formula & system & theory & result \\
\hline
third transition state in the aqueous cleavage of the Y-O bond of YF2(H2O)-OY(OH)2(H2O) (a cluster model of Y2O3) by F⁻ & 3 further explicit waters, etchant at 1 mol/L, a path on which the metal first binds the new group; at this point: Y-O breaks & B3LYP-D4/C-PCM & yttrium–oxygen separation along the bond to the leaving group 2.995 Å; imaginary frequency (absolute value) 114 cm^-1 \\
Y-O scission intermediate (Y$_{2}$O$_{3}$ model cluster: Y(OH)$_{2}$(H$_{2}$O)-OY(OH)$_{2}$(H$_{2}$O), etchant: HF, solvent: water) & 3 further explicit waters, etchant at 1 mol/L, a path on which the metal first binds the new group; at this point: with the bond whole and a new group other than water on the metal & B3LYP-D4/C-PCM & yttrium–oxygen separation along the bond to the leaving group 2.259 Å; new-bond length d(Y–F) 2.117 Å; bond angle between the newly attached and departing groups 129 deg \\
the third transition state in the aqueous cleavage of the Y-O bond of Y(OH)2(H2O)-OY(OH)2(H2O) (a cluster model of Y2O3) by H2O2 (keeping its O-O bond) & 3 further explicit waters, etchant at 1 mol/L, a path on which the metal first binds the new group; at this point: Y-O breaks & B3LYP-D4/C-PCM & yttrium–oxygen separation along the bond to the leaving group 3.158 Å; imaginary frequency (absolute value) 112 cm^-1 \\
third TS of the aqueous Y(OH)F(H$_{2}$O)-OY(OH)$_{2}$(H$_{2}$O) + HF reaction (Y-O bond-breaking pathway, cluster model of Y$_{2}$O$_{3}$) & 3 further explicit waters, etchant at 1 mol/L, a path on which the metal first binds the new group; at this point: Y-O breaks & B3LYP-D4/C-PCM & yttrium–oxygen separation along the bond to the leaving group 2.877 Å; imaginary frequency (absolute value) 105 cm^-1 \\